Formula & System & Theory & Remark & Result \\
\hline
gaseous HfCl3(NCO)⁺ & doublet, cation of: trichloro(isocyanato)hafnium & ωB97X-D3(BJ) & - & Hirshfeld charge on the Hf atom 0.83 e; least positive Hirshfeld charge on one Cl atom -0.07 e; most positive Hirshfeld charge on one Cl atom -0.06 e; Hirshfeld charge on the isocyanato ligand 0.38 e; Hirshfeld spin population on the Hf atom 0.01; lowest Hirshfeld spin population on one Cl atom 0.01 \\
an isolated pair of neutral Rb and Ba atoms & lowest electronic state found, relative to the separate atoms & scalar-relativistic MP2 & not checked against measurements; less sure, as one determinant describes the pair poorly & interaction energy (0.5 Å apart) 2922.0 eV \\